{"formula": "CoTa4B", "sg": "P4/mcc, tetragonal", "xc": "r2SCAN", "plasma frequency [eV]": 2.78, "rms Fermi velocity [×10⁵ m/s]": 2.51, "resistivity times mean free path [×10⁻¹⁶ Ω m²]": 17.7, "lowest plasma frequency [eV]": 2.59, "highest plasma frequency [eV]": 3.13, "resistivity times mean free path along best axis [×10⁻¹⁶ Ω m²]": 15.4}